{"formula": "CaFe2P2", "sg": "I4/mmm", "xc": "r2SCAN", "largest atomic moment [μB]": 2.21, "magnetisation [T]": 0.00, "size of the spin polarisation at Fermi level [%]": 0.00, "lead of parallel spins over the best other order [meV per magnetic atom]": -62}
{"formula": "Ti2TcSi6", "sg": "C222", "case": "(101) surface", "xc": "r2SCAN", "surface energy [J/m2]": 1.93}
{"formula": "WSe7F48", "sg": "R-3", "xc": "HSE06+D3", "volume [Å³/atom]": 14.7}
{"formula": "Hg24Zn7ReSe32", "sg": "I-42m", "xc": "r2SCAN+rVV10", "volume [Å³/atom]": 27.3}